Computed values

We ran DFT (r2SCAN) on a HfFeGe(11-21) slab (P-62m, no. 189) (terminated by 2 Ge, with 2 Hf beneath and, on the other side, FeGe-terminated, with Hf beneath) and found that its mean specific surface energy is 1.85 J m-2 and its average tensile surface stress (τ11 + τ22)/2 is 1.5 N/m.
We ran DFT (r2SCAN) on a wurtzite AlN(10-11) slab (Al-terminated, with N beneath) and found that its mean specific surface energy is 3.54 J m-2 and its average tensile surface stress (τ11 + τ22)/2 is -0.3 N/m.
When a Cu2CdSnTe2Se2(111) slab (Fmm2, no. 42) (terminated by half a layer of Se, with Cu beneath and, on the other side, terminated by half a layer of Se, with Cd beneath) is calculated with r2SCAN+rVV10, the mean specific surface energy is 0.59 J m-2 and the average tensile surface stress (τ11 + τ22)/2 is 0.4 N/m.
When a CrNb3S6(10-10) slab (P6322, no. 182) (Nb2S4-terminated, with CrNb2S4 beneath and, on the other side, CrNb2S4-terminated, with CrNb2S4 beneath) is calculated with DFT (r2SCAN), the mean specific surface energy is 1.56 J m-2 and the average tensile surface stress (τ11 + τ22)/2 is 0.1 N/m.
When the (110) surface of Ga4Sb3As (I-42m) (ending in Ga over 2 Sb and, on the other side, ending in Ga2SbAs over Ga) is calculated with r2SCAN+rVV10, the mean specific surface energy is 0.71 J m-2 and the average tensile surface stress (τ11 + τ22)/2 is 0.5 N/m.
When the (001) surface of C14H6K2O18Tb2 (P-1) (ending in O over O and C and, on the other side, ending in K over O) is calculated with r2SCAN+rVV10, the mean specific surface energy is 0.55 J m-2, the offset of occupied surface levels above the VB edge is 0.67 eV and the average tensile surface stress (τ11 + τ22)/2 is 0.4 N/m.
When a Sc16O15(10-11) slab (R-3m, no. 166) (terminated by 3 O, with 4 Sc beneath and, on the other side, terminated by 4 Sc, with 4 O, 4 Sc, 4 O, 4 Sc and 4 O beneath) is calculated with DFT (r2SCAN), the mean specific surface energy is 1.30 J m-2 and the average tensile surface stress (τ11 + τ22)/2 is 1.0 N/m.
When a BiB2O4F(10-10) slab (P32, no. 145) (O-terminated, with BiF (out of BiF2) and B beneath and, on the other side, terminated by F (out of BiF2), with O and Bi beneath) is calculated with DFT (r2SCAN), the mean specific surface energy is 0.80 J m-2, the offset of occupied surface levels above the VB edge is 0.72 eV, the unoccupied surface-state depth (Ec − Ess) is 1.26 eV and the average tensile surface stress (τ11 + τ22)/2 is 1.4 N/m.
When a ZrAuIn(311) slab (F-43m, no. 216) (terminated by half a layer of Au, with In beneath and, on the other side, terminated by half a layer of Au, with Zr beneath) is calculated with DFT (r2SCAN), the mean specific surface energy is 1.81 J m-2 and the average tensile surface stress (τ11 + τ22)/2 is 0.8 N/m.
We ran DFT (r2SCAN) on an Ag3Cu3P2S8(01-1) slab (P1, no. 1) (Ag-terminated, with S beneath and, on the other side, AgS-terminated, with AgS and Cu beneath) and found that its mean specific surface energy is 0.19 J m-2 and its average tensile surface stress (τ11 + τ22)/2 is -0.1 N/m.
We ran DFT (r2SCAN) on a V8N(110) slab (P42/mnm, no. 136) (V-terminated, with 2 V beneath and, on the other side, V4N2-terminated, with V beneath) and found that its mean specific surface energy is 2.69 J m-2 and its average tensile surface stress (τ11 + τ22)/2 is 2.5 N/m.
We ran DFT (r2SCAN) on a Mg9InBi2(100) slab (P4/mmm, no. 123) (terminated by 6 Mg, with Mg3InBi2 beneath and, on the other side, Mg3InBi2-terminated, with 6 Mg beneath) and found that its mean specific surface energy is 0.64 J m-2 and its average tensile surface stress (τ11 + τ22)/2 is 1.5 N/m.
We ran r2SCAN+rVV10 on a Ba2BiInS5(021) slab (Cmc21, no. 36) (terminated by half a layer of S, with S beneath) and found that its mean specific surface energy is 0.68 J m-2 and its average tensile surface stress (τ11 + τ22)/2 is 0.5 N/m.
We ran r2SCAN+rVV10 on a Ba2PdS3(011) slab (Immm, no. 71) (terminated by half a layer of S, with Pd beneath and, on the other side, terminated by half a layer of S, with Ba beneath) and found that its mean specific surface energy is 0.80 J m-2 and its average tensile surface stress (τ11 + τ22)/2 is -0.8 N/m.
We ran r2SCAN+rVV10 on a NH4AlF4(001) slab (P42/mbc, no. 135) (terminated by half a layer of H, with half a layer of N, half a layer of H and F beneath) and found that its mean specific surface energy is 0.48 J m-2, its cleavage energy Ecl is 59.5 meV Å⁻² and its average tensile surface stress (τ11 + τ22)/2 is -0.3 N/m.
We ran DFT (r2SCAN) on the (001) surface of Ti8ON4 (P-4m2) (ending in Ti2N over Ti and, on the other side, ending in Ti over O) and found that its mean specific surface energy is 1.77 J m-2 and its average tensile surface stress (τ11 + τ22)/2 is 2.8 N/m.
We ran DFT (r2SCAN) on a VAl10(111) slab (Fd-3m, no. 227) (terminated by 3 Al, with VAl3 beneath and, on the other side, terminated by 3 Al, with 3 Al and 6 Al beneath) and found that its mean specific surface energy is 1.07 J m-2 and its average tensile surface stress (τ11 + τ22)/2 is 2.2 N/m.
When a SnS(001) slab (P212121, no. 19) (Sn-terminated, with 2 S beneath and, on the other side, S-terminated, with Sn beneath) is calculated with r2SCAN+rVV10, the mean specific surface energy is 0.38 J m-2 and the average tensile surface stress (τ11 + τ22)/2 is 0.0 N/m.
When a Fe3Co(100) slab (P4/mmm, no. 123) (terminated by 2 Fe, with FeCo beneath and, on the other side, FeCo-terminated, with 2 Fe beneath) is calculated with DFT (r2SCAN), the mean specific surface energy is 2.66 J m-2 and the average tensile surface stress (τ11 + τ22)/2 is 1.9 N/m.
We ran DFT (r2SCAN) on a BaGa2O3S(100) slab (Imm2, no. 44) (Ba2O2-terminated, with Ga2S beneath and, on the other side, Ga2S-terminated, with 2 O beneath) and found that its mean specific surface energy is 0.91 J m-2, its offset of occupied surface levels above the VB edge is 0.31 eV, its unoccupied surface-state depth (Ec − Ess) is 0.15 eV and its average tensile surface stress (τ11 + τ22)/2 is 0.6 N/m.
When the (10-11) surface of SrSc3(BO3)4 (R32) (ending in half a plane of O over O and Sc and, on the other side, ending in half a plane of O over O and O) is calculated with DFT (r2SCAN), the mean specific surface energy is 0.66 J m-2 and the average tensile surface stress (τ11 + τ22)/2 is 1.4 N/m.
When the (0001) facet of sudburyite (PdSb) (P63/mmc, no. 194) (Pd-terminated, with Sb beneath and, on the other side, Sb-terminated, with Pd beneath) is calculated with DFT (r2SCAN), the mean specific surface energy is 1.02 J m-2 and the average tensile surface stress (τ11 + τ22)/2 is 1.8 N/m.
When a CuO(201) slab (P42/mmc, no. 131) (O-terminated, with Cu beneath and, on the other side, Cu-terminated, with O beneath) is calculated with DFT (r2SCAN), the mean specific surface energy is 1.07 J m-2 and the average tensile surface stress (τ11 + τ22)/2 is 2.0 N/m.
We ran DFT (r2SCAN) on the (101) surface of SrMgAu2Ga (I-4m2) (ending in Mg over Au and, on the other side, ending in Sr over Ga) and found that its mean specific surface energy is 0.89 J m-2 and its average tensile surface stress (τ11 + τ22)/2 is 0.5 N/m.
When a Sr4Zn3Al(001) slab (Pmm2, no. 25) (Sr-terminated, with Zn, Zn, Sr and Sr beneath and, on the other side, Sr-terminated, with Zn and Al beneath) is calculated with DFT (r2SCAN), the mean specific surface energy is 0.39 J m-2 and the average tensile surface stress (τ11 + τ22)/2 is 0.7 N/m.
When the (10-10) surface of Pt2Al3 (P-3m1) (ending in Al over PtAl and, on the other side, ending in PtAl over PtAl) is calculated with DFT (r2SCAN), the mean specific surface energy is 1.62 J m-2 and the average tensile surface stress (τ11 + τ22)/2 is 0.7 N/m.
We ran DFT (r2SCAN) on an YPt2Si2(001) slab (P4/nmm, no. 129) (Y-terminated, with Pt beneath and, on the other side, Si-terminated, with 2 Pt beneath) and found that its mean specific surface energy is 1.75 J m-2 and its average tensile surface stress (τ11 + τ22)/2 is 0.0 N/m.
We ran DFT (r2SCAN) on a Bi3PdO7(110) slab (C2221, no. 20) (terminated by 2 O, with O beneath and, on the other side, terminated by 2 O, with 2 O and 2 Bi beneath) and found that its mean specific surface energy is 0.57 J m-2 and its average tensile surface stress (τ11 + τ22)/2 is 1.0 N/m.
We ran DFT (r2SCAN) on a Mn3Fe3Ga2(112) slab (Pmmm, no. 47) (Mn3Fe3Ga2-terminated, with Mn3Fe3Ga2 beneath) and found that its mean specific surface energy is 1.74 J m-2 and its average tensile surface stress (τ11 + τ22)/2 is 1.2 N/m.
When a V6GeSb(110) slab (Pm-3, no. 200) (GeSb-terminated, with 2 V beneath and, on the other side, terminated by 2 V, with 2 V and 2 V beneath) is calculated with DFT (r2SCAN), the mean specific surface energy is 2.36 J m-2 and the average tensile surface stress (τ11 + τ22)/2 is 3.4 N/m.
When a Ta4CN3(221) slab (Pm-3m, no. 221) (terminated by CN (out of Ta2CN), with Ta2N2 beneath and, on the other side, terminated by 2 Ta (out of Ta2CN), with Ta2N2 beneath) is calculated with DFT (r2SCAN), the mean specific surface energy is 2.30 J m-2 and the average tensile surface stress (τ11 + τ22)/2 is 1.1 N/m.
We ran r2SCAN+rVV10 on a Sr8Bi4OF2(001) slab (I4/mmm, no. 139) (Sr-terminated, with Bi beneath) and found that its mean specific surface energy is 0.50 J m-2, its offset of occupied surface levels above the VB edge is 0.43 eV and its average tensile surface stress (τ11 + τ22)/2 is 0.6 N/m.